DFT results

Task: estimate the r2SCAN result for aluminum at the Σ7 (321)[-111] symmetric tilt grain boundary in fcc copper (one solute atom per 0.96 nm²) (remark: only its sign was checked against measurements).
Answer: Rice-Wang change in the work of separation per solute atom (negative if embrittling) (solute at its most stable site on either fracture surface) 0.00 eV and change in the work of separation per area (solute at its most stable site on either fracture surface) 0.00 J/m²

Q: What does RPBE give for the Ni atom at the [1-100]-axis symmetric tilt grain boundary on the (11-22) plane of hcp Ru (one solute atom per 0.95 nm²) (remark: only its sign in r2SCAN was checked against measurements)?
A: The Rice-Wang change in the work of separation per solute atom (negative if embrittling) (solute at its most stable site on either fracture surface) is -0.56 eV.

Q: What does r2SCAN give for Si substituting for Ni at the Σ3 (111)[1-10] symmetric tilt grain boundary in NiAl with the CsCl structure (one solute atom per 0.57 nm²) (remark: not checked against measurements)?
A: The Rice-Wang change in the work of separation per solute atom (negative if embrittling) (solute left where the cleavage finds it) is -0.93 eV, the change in the work of separation per area (solute left where the cleavage finds it) is -0.26 J/m² and the free-surface segregation energy from a substitutional site in bulk NiAl (negative if bound) (solute left where the cleavage finds it) is -2.23 eV.

Task: estimate the r2SCAN+rVV10 result for Cl substituting for Sc at the coincidence interface of Al3Sc(111) with two sheets of graphene (one solute atom per 0.87 nm², matched at 3:16 surface cells, rotated by 30°, graphene strained by 1.8% and 1.8%) (remark: the same calculation in r2SCAN missed its lab check; an idealized interface, with no sites tried inside the graphene).
Answer: Rice-Wang change in the work of separation per solute atom (negative if embrittling) (solute on the Al3Sc fracture surface) -0.46 eV and change in the work of separation per area (solute on the Al3Sc fracture surface) -0.09 J/m²